DFT results

## SrLa2Cu2O6 (I4/mmm), -3% uniaxial strain along [100]
SevenNet-l3i5 (machine-learned potential) results
atomic volume: 13.5 Å3/atom